Computed values

GdRuSi (gadolinium ruthenium silicide) (space group #129), (100) surface plane, film thickness 6.3 Å by r²SCAN → net magnetic moment 2.43 μB/atom
intermetallic MnFe2Ni (space group #187), (11-20) surface plane, film thickness 7.3 Å by r²SCAN → net magnetic moment 2.64 μB/atom